vdW-DF-C09 gives SrCuPb (space group P6<sub>3</sub>/mmc) (using the SrCuGe cell parameters) a calculated bandgap of 0.0 eV.